Simulation summary

clean Al(100) surface after addition of 6.3 O/nm², recoil ejection of O from the surface, outward normal impulse on an outermost oxygen atom bound to the surface via 3 aluminum neighbors, recoil energy 11.14 eV, one trajectory in a 1.27 nm² simulation cell at 0 K
functional: r²SCAN molecular dynamics
PE gain (t = 53.33 fs): 9.02 eV
PE gain (t = 66.39 fs): 9.14 eV

Mn replacing Al at the coincidence heterointerface of RuAl(110) and the Si-terminated (111) face of 3C-SiC, substitutional on Al (3.1 Å from the interface plane, one solute per 1.64 nm²), 13:20 commensurate cells, misorientation 16.1°, SiC strains 0.8% and -1.3%
functional: r2SCAN meta-GGA
remark: not checked against measurements; an idealized interface, with no sites tried inside the SiC
segregation energy relative to a substitutional site in bulk RuAl (negative = favorable segregation): 0.00 eV